First-principles data

Crystal; System; Method; Remark; Result
gas-phase reaction [Cd(OtBu)2]2 → 2 Cd(OtBu)2; -; a collision-limit estimate on ωB97M-V//PBE0-D3(BJ); not checked against measurements; "upper limit of log10 k∞ (k∞ in s⁻¹) at 200 °C 1.2; upper limit of log10 k∞ (k∞ in s⁻¹) at 300 °C 4.6; upper limit of log10 k∞ (k∞ in s⁻¹) at 400 °C 7.0"
a free-standing (-111) film of 8 cation layers cut from monoclinic (P21/c) Hf0.5Zr0.5O2; Hf and Zr in alternate planes, in-plane lattice relaxed, with areas as cut, bare; one-shot HSE06 on r2SCAN+rVV10 orbitals and geometries; "this method missed its lab check; the k-mesh can miss a band edge"; "ionisation energy from the bulk band edge (face with the higher vacuum level) 7.97 eV; bulk-referenced ionization potential on the side with the lower vacuum level 7.92 eV"
amorphous In-Ga-Zn oxide (In:Ga:Zn = 2:1:2); "Zn atom (bonded to 4 O; 3.77 Å from the defect) at an O vacancy (charge 0; the missing O was bonded to 3 In and 1 Ga; nearest metals Ga at 1.6 Å, In at 1.9 Å, In at 2.4 Å, In at 2.4 Å and Ga at 3.5 Å)"; HSE06 on r2SCAN geometries; "such values missed their lab check; a learned potential made the glass"; nuclear quadrupole coupling constant C_Q of ⁶⁷Zn 18.7 MHz
wurtzite GaN with Er on 4.17% of the cation sites; stress-free, one quasi-random Ga46Er2N48 cell; r2SCAN; not checked against measurements; "unit-cell parameter a 3.208 Å; c lattice parameter 5.208 Å"